DFT results

crystal	symmetry	case	method	result
In3 Mg2 Zr1	P4/mmm, tetragonal	(001) slab	r2SCAN	E_vac − EF 4.19 eV
O1 Ti3 Zn2	P4132, cubic	-	r2SCAN, at 300 K with vibrations	r2SCAN volume at 300 K including vibrational effects 13.30 Å³/atom
TbCdGa	P-62m	-	r2SCAN	E_form -0.62 eV atom⁻¹
Gd3ScO6	Cmc21	-	r2SCAN	bulk modulus B0 141 GPa